{"formula": "ordered Ta0.5Nb0.5V5", "sg": "No. 12", "xc": "PBEsol", "longitudinal speed of sound in a polycrystal [km/s]": 5.597, "transverse speed of sound in a polycrystal [km/s]": 2.254, "elastic Debye temperature [K]": 317.1}
{"formula": "TiRuIrGa", "sg": "F-43m", "xc": "PET-OMAD-S (machine-learned potential)", "longitudinal speed of sound in a polycrystal [km/s]": 5.543, "transverse speed of sound in a polycrystal [km/s]": 3.051, "elastic Debye temperature [K]": 422.0}
{"formula": "Cr4VZr", "sg": "No. 216", "xc": "PBEsol", "longitudinal speed of sound in a polycrystal [km/s]": 6.568, "transverse speed of sound in a polycrystal [km/s]": 3.132, "elastic Debye temperature [K]": 441.6}
{"formula": "PtPd3Ti2Zr2Si4", "sg": "No. 42", "xc": "PBEsol", "longitudinal speed of sound in a polycrystal [km/s]": 5.832, "transverse speed of sound in a polycrystal [km/s]": 2.987, "elastic Debye temperature [K]": 384.2}
{"formula": "CaCo3ZnAl", "sg": "P2/m", "xc": "PBEsol", "longitudinal speed of sound in a polycrystal [km/s]": 5.679, "transverse speed of sound in a polycrystal [km/s]": 3.180, "elastic Debye temperature [K]": 431.4}
{"formula": "Ba2ZnSn", "sg": "Fm-3m", "xc": "PBEsol+D3(BJ)", "longitudinal speed of sound in a polycrystal [km/s]": 3.149, "transverse speed of sound in a polycrystal [km/s]": 1.800, "elastic Debye temperature [K]": 186.0}
{"formula": "Cu2TlKBrCl3", "sg": "No. 1", "xc": "PBEsol", "longitudinal speed of sound in a polycrystal [km/s]": 2.091, "transverse speed of sound in a polycrystal [km/s]": 1.044, "elastic Debye temperature [K]": 116.5}
{"formula": "body-centered cubic columbium", "xc": "PET-OMAD-S (machine-learned potential)", "longitudinal speed of sound in a polycrystal [km/s]": 4.486, "transverse speed of sound in a polycrystal [km/s]": 1.589, "elastic Debye temperature [K]": 206.8, "expt.": "longitudinal speed of sound 5.033 km/s (bcc, polycrystal, textured, <110> along BD), transverse speed of sound 2.11 km/s (ultrasonic), Debye temperature 275 K (bcc, calorimetric, approximate)"}
{"formula": "InZnSrGe2", "sg": "No. 44", "xc": "PBEsol", "longitudinal speed of sound in a polycrystal [km/s]": 3.811, "transverse speed of sound in a polycrystal [km/s]": 2.014, "elastic Debye temperature [K]": 237.6}
{"formula": "VZr2HfN4", "sg": "No. 47", "xc": "PBEsol", "longitudinal speed of sound in a polycrystal [km/s]": 7.231, "transverse speed of sound in a polycrystal [km/s]": 4.179, "elastic Debye temperature [K]": 620.5}
{"formula": "La4Ni3PtZn2", "sg": "Cm", "xc": "r2SCAN", "longitudinal speed of sound in a polycrystal [km/s]": 3.600, "transverse speed of sound in a polycrystal [km/s]": 1.595, "elastic Debye temperature [K]": 194.2}
{"formula": "InAuHf", "sg": "No. 216", "xc": "PET-OMAD-S (machine-learned potential)", "longitudinal speed of sound in a polycrystal [km/s]": 4.003, "transverse speed of sound in a polycrystal [km/s]": 2.125, "elastic Debye temperature [K]": 253.4}
{"formula": "IrPd5Mo2", "sg": "No. 38", "xc": "PBEsol", "longitudinal speed of sound in a polycrystal [km/s]": 5.429, "transverse speed of sound in a polycrystal [km/s]": 2.721, "elastic Debye temperature [K]": 372.6}
{"formula": "Zn2AuRu", "sg": "No. 225", "xc": "PET-MAD-S 1.6 (machine-learned potential)", "longitudinal speed of sound in a polycrystal [km/s]": 4.523, "transverse speed of sound in a polycrystal [km/s]": 2.229, "elastic Debye temperature [K]": 308.4}
{"formula": "ReMn2Ga", "sg": "Fm-3m", "xc": "HSE06", "longitudinal speed of sound in a polycrystal [km/s]": 6.253, "transverse speed of sound in a polycrystal [km/s]": 3.482, "elastic Debye temperature [K]": 503.0}
{"formula": "GaIn3P2Sb2", "sg": "No. 5", "xc": "PET-OMat-S (machine-learned potential)", "longitudinal speed of sound in a polycrystal [km/s]": 4.079, "transverse speed of sound in a polycrystal [km/s]": 2.314, "elastic Debye temperature [K]": 248.2}
{"formula": "ZnFeMn2", "sg": "No. 123", "xc": "PBEsol", "longitudinal speed of sound in a polycrystal [km/s]": 5.878, "transverse speed of sound in a polycrystal [km/s]": 2.995, "elastic Debye temperature [K]": 441.6}
{"formula": "Ba3As3P3N8O6", "sg": "No. 1", "xc": "PBEsol", "remark": "doubtful: the cell isn't fully relaxed", "longitudinal speed of sound in a polycrystal [km/s]": 5.290, "transverse speed of sound in a polycrystal [km/s]": 2.978, "elastic Debye temperature [K]": 410.9}
{"formula": "HgLiNaSiSe4", "sg": "No. 82", "xc": "HISS", "longitudinal speed of sound in a polycrystal [km/s]": 3.399, "transverse speed of sound in a polycrystal [km/s]": 1.612, "elastic Debye temperature [K]": 182.8}
{"formula": "Mg2SnGeO6", "sg": "R3", "xc": "BLYP", "longitudinal speed of sound in a polycrystal [km/s]": 6.882, "transverse speed of sound in a polycrystal [km/s]": 3.888, "elastic Debye temperature [K]": 571.0}
{"formula": "SnZn2Ti2", "sg": "No. 65", "xc": "PBEsol", "longitudinal speed of sound in a polycrystal [km/s]": 5.384, "transverse speed of sound in a polycrystal [km/s]": 3.042, "elastic Debye temperature [K]": 398.4}
{"formula": "SrAl2Te2Se2", "sg": "Pnc2", "xc": "PBEsol", "longitudinal speed of sound in a polycrystal [km/s]": 3.413, "transverse speed of sound in a polycrystal [km/s]": 1.974, "elastic Debye temperature [K]": 212.4}
{"formula": "KGaGeSeS3", "sg": "P1", "xc": "HSE06", "longitudinal speed of sound in a polycrystal [km/s]": 3.644, "transverse speed of sound in a polycrystal [km/s]": 2.064, "elastic Debye temperature [K]": 226.8}
{"formula": "MgBe3Se4", "sg": "P-43m", "xc": "r2SCAN", "longitudinal speed of sound in a polycrystal [km/s]": 5.558, "transverse speed of sound in a polycrystal [km/s]": 3.100, "elastic Debye temperature [K]": 382.6}
{"formula": "PdLaBa2O6", "sg": "No. 225", "xc": "MACE-MPA-0 (machine-learned potential)", "longitudinal speed of sound in a polycrystal [km/s]": 4.995, "transverse speed of sound in a polycrystal [km/s]": 2.589, "elastic Debye temperature [K]": 341.1}
{"formula": "BiMgNa", "sg": "No. 216", "xc": "PET-OMAD-S+D3(BJ) (machine-learned potential)", "longitudinal speed of sound in a polycrystal [km/s]": 3.245, "transverse speed of sound in a polycrystal [km/s]": 1.840, "elastic Debye temperature [K]": 201.3}
{"formula": "LiScAgAl", "sg": "F-43m", "xc": "HSE06", "longitudinal speed of sound in a polycrystal [km/s]": 5.737, "transverse speed of sound in a polycrystal [km/s]": 3.437, "elastic Debye temperature [K]": 440.9}
{"formula": "Mo4CaBaO8", "sg": "No. 38", "xc": "PBEsol", "longitudinal speed of sound in a polycrystal [km/s]": 6.823, "transverse speed of sound in a polycrystal [km/s]": 3.638, "elastic Debye temperature [K]": 534.1}
{"formula": "Bi2BeK2Cs2", "sg": "No. 160", "xc": "PBEsol", "longitudinal speed of sound in a polycrystal [km/s]": 2.073, "transverse speed of sound in a polycrystal [km/s]": 1.057, "elastic Debye temperature [K]": 98.17}
{"formula": "Ni5Ir", "sg": "No. 65", "xc": "PBEsol", "longitudinal speed of sound in a polycrystal [km/s]": 5.668, "transverse speed of sound in a polycrystal [km/s]": 3.025, "elastic Debye temperature [K]": 451.4}
{"formula": "PtMgLiP", "sg": "No. 216", "xc": "PET-MAD-S 1.6 (machine-learned potential)", "longitudinal speed of sound in a polycrystal [km/s]": 3.635, "transverse speed of sound in a polycrystal [km/s]": 0.872, "elastic Debye temperature [K]": 122.4}
{"formula": "cubic dimagnesium germanide", "xc": "r2SCAN", "longitudinal speed of sound in a polycrystal [km/s]": 6.276, "transverse speed of sound in a polycrystal [km/s]": 3.997, "elastic Debye temperature [K]": 471.3, "expt.": "Debye temperature 488 K"}